DFT results

At the r2SCAN level, FeIr2Mn (No. 119) shows a density of states within about 0.2 eV of the Fermi energy of 0.821 states/eV per atom, a ⟨vF⟩ of 3.023 10⁵ m/s, a spin polarization ratio near the Fermi energy of 12.15 % and a max. atomic spin moment ms of 3.454 μB. According to PET-OMat-S (machine-learned potential), MgNaP (No. 129) has a lattice thermal conductivity at 300 K, averaged over x, y and z of 2.062 W m⁻¹ K⁻¹, a κL (⊥ c, 300 K) of 2.426 W m⁻¹ K⁻¹, a κL along the c axis at 300 K of 1.334 W m⁻¹ K⁻¹ and a mean κ_lat of the monoisotopic crystal at T = 300 K of 2.084 W m⁻¹ K⁻¹.